RPBE//r²SCAN+rVV10 run on 2×1-reconstructed Si(001) with all other surface sites terminated by H, reaction Br* + H* → HBr(g) (recombinative desorption) at facing atoms of two dimer rows (Si-Br and Si-H), 2.36 nm² supercell (remark: not checked against measurements) finished: energy of the separated products relative to the initial state = 2.84 eV